Simulation summary

r²SCAN gives CoGaSc3 [Fmmm] a first-neighbor distance r(Ga–Ga) of 2.38 angstrom and a Sc–Co nearest-neighbor distance of 2.65 angstrom. r²SCAN predicts that MgPd4Sb3Sr2 [P-4m2] has a Pd–Sb nearest-neighbor distance of 2.63 angstrom, a Mg–Pd nearest-neighbor distance of 2.68 angstrom and a Sr–Sb nearest-neighbor distance of 3.46 angstrom. r²SCAN gives P2Pt8Y [C2/m] a Pt–P nearest-neighbor distance of 2.21 angstrom and an Y–Pt nearest-neighbor distance of 3.00 angstrom. r²SCAN predicts that La12Cu6O25 [C2] has a Cu–O nearest-neighbor distance of 1.89 angstrom and a La–O nearest-neighbor distance of 2.32 angstrom.